First-principles data

[DFT (r2SCAN)] Sn₃ScAs₄ [Pm3̄m, cubic]: atomic volume = 23.1 A^3/atom
[PET-OMat-S (machine-learned potential)] InSc₃Y₃N₇ [R3m, rhombohedral]: atomic volume = 13.1 A^3/atom
[PET-OMat-S (machine-learned potential)] VZrN₂ [R3̄m, rhombohedral], 4 GPa: atomic volume = 10.4 A^3/atom
[DFT-PBE] Zn₃Sn₅S₇Se [P3m1, trigonal]: atomic volume = 29.7 A^3/atom